r²SCAN+rVV10 run on hydroxylated monoclinic ZrO2(-111), with 4.5 bridging OH per nm², reaction Ru(acac)3 → RuC15H21O6* (in which its C bonds to the surface's O; Ru(acac)3 = tris(acetylacetonato)ruthenium), 1.33 nm² cell finished: length of the new C-O bond in the product = 1.44 Å